{"formula": "Ru(Me-amd)2(CO)2 adsorbed on Ru(10-15) precovered with 5.9 Si per nm²", "case": "1.69 nm² cell, Me-amd: N,N'-dimethylacetamidinate", "xc": "rev-vdW-DF2", "remark": "an adsorbed state may be short-lived", "shortest bond from adsorbate Ru to surface Ru [Å]": 2.82, "shortest bond from adsorbate Ru to surface Si [Å]": 3.02, "shortest bond from adsorbate N to surface Ru [Å]": 2.23, "shortest bond from adsorbate N to surface Si [Å]": 1.82, "shortest bond from adsorbate C to surface Ru [Å]": 1.99, "shortest bond from adsorbate O to surface Ru [Å]": 2.26}